formula	theory	remark	result
RbAgO (110) deposited on CaWO4 (001)	r²SCAN+rVV10 with HSE06 band edges	-	valence band offset (RbAgO relative to CaWO4) 2.48 eV; conduction band offset (RbAgO relative to CaWO4) -0.220 eV
WTeS on WS2	r²SCAN+rVV10 with HSE06 band edges	this method failed a lab check: barrier for holes	valence band offset (WS2 relative to WTeS) 0.174 eV
MgF2 (101) deposited on InGaN2 (110) [wurtzite (10-10)]	r²SCAN+rVV10 with HSE06 band edges	-	valence band offset (MgF2 relative to InGaN2) -4.61 eV; conduction band offset (MgF2 relative to InGaN2) 3.43 eV
TiN (100)/RbLaS2 (10-14) interface	r²SCAN+rVV10	this method failed a lab check: work of separation	separation work 0.689 J m-2
Ti5Si3/InAlP2 (110) Schottky junction	r²SCAN with HSE06 band edges	this method failed a lab check: a barrier's change between two contacts on one III–V crystal; this method failed a lab check: a barrier's change between two nitrides or other such compounds on Si or Ge	n-SBH 0.847 eV; p-SBH 1.39 eV
TiSi2 (010) [Fddd]/SrMg2As2 (10-11) stack	r²SCAN+rVV10 with HSE06 band edges	this method failed a lab check: a barrier's change between two metals on one substrate	n-SBH 0.588 eV; p-SBH 1.27 eV
NaHoS2 (10-14) deposited on TaON (111)	r²SCAN+rVV10 with HSE06 band edges	4f levels left out	valence band offset (NaHoS2 relative to TaON) 1.01 eV; conduction band offset (NaHoS2 relative to TaON) 1.04 eV
SrH2 (100)/Si (110) interface	r²SCAN+rVV10	-	separation work 1.72 J m-2; shortest nearest-neighbour distance across the interface 1.54 Å; dipole-induced potential shift at the interface -1.67 eV
Mo (100)/Mg3NF3 (100) interface	r²SCAN+rVV10	-	shortest nearest-neighbour distance across the interface 2.24 Å; dipole-induced potential shift at the interface 1.72 eV
P4/mmm MnIr(112) on Pnma YAlO3(001)	r²SCAN+rVV10	this method failed a lab check: work of separation	separation work 2.08 J m-2
B (01-12) deposited on HfO2 (001) [Pbca]	r²SCAN+rVV10 with HSE06 band edges	-	valence band offset (B relative to HfO2) 3.69 eV; conduction band offset (B relative to HfO2) -0.269 eV
Fd-3m MgAl2O4(110) on Cmcm Sr2Ta2O7(010)	r²SCAN+rVV10 with HSE06 band edges	-	valence band offset (MgAl2O4 relative to Sr2Ta2O7) 0.613 eV; conduction band offset (MgAl2O4 relative to Sr2Ta2O7) 3.53 eV
Pm-3m AuZn(110) on Ia-3 La2O3(110)	r²SCAN+rVV10	this method failed a lab check: work of separation	separation work 1.25 J m-2
Ru on AlP(110)	r²SCAN	-	interfacial energy per unit area (γ_int) 1.17 J m-2
F-43m GaP(111)B on P63mc PbI2(0001) [4H polytype]	r²SCAN+rVV10	-	separation work 0.225 J m-2; shortest nearest-neighbour distance across the interface 2.89 Å; dipole-induced potential shift at the interface 0.817 eV
Ag (100)/ThRh3 (100) interface, fit 2	r²SCAN+rVV10	-	shortest nearest-neighbour distance across the interface 2.81 Å; junction contact potential -0.448 eV
monolayer WS2 on NbS2	r²SCAN+rVV10	-	Wad (unrelaxed) 0.310 J m-2; monolayer–substrate separation 3.28 Å; contact work function 6.29 eV; vacuum level shift on adding the 2D layer -0.493 eV
V2AlC (0001)/Cu (100) interface, fit 4	r²SCAN+rVV10	-	separation work 4.42 J m-2; shortest nearest-neighbour distance across the interface 2.47 Å; junction contact potential 0.247 eV
Fm-3m TiC(100) on C2/m BiSe2(10-1)	r²SCAN+rVV10	-	shortest nearest-neighbour distance across the interface 1.93 Å; dipole-induced potential shift at the interface 0.00417 eV
Sb2Te3/GeH bilayer	r²SCAN+rVV10 with HSE06 band edges	-	conduction band offset (Sb2Te3 relative to GeH) -1.29 eV
LuNbO4 (010)/Na2O (111) interface	r²SCAN+rVV10	-	separation work 0.399 J m-2; shortest nearest-neighbour distance across the interface 2.37 Å; dipole-induced potential shift at the interface 1.07 eV
Ca(OH)2 on WSe2	r²SCAN+rVV10	-	interlayer binding energy 13.6 meV Å⁻²; interlayer distance d 2.46 Å; interface dipole (ID) -0.139 eV
cubic LaAlO3 (110)/CuAlSe2 (110) interface	r²SCAN+rVV10	-	separation work 1.60 J m-2; shortest nearest-neighbour distance across the interface 1.77 Å; dipole-induced potential shift at the interface -1.87 eV
In/SiGe (001) Schottky junction	r²SCAN with HSE06 band edges	-	n-SBH 0.786 eV; p-SBH 0.248 eV